[optB86b-vdW] SnPH2I (No. 71): net moment = 0.00 μB per atom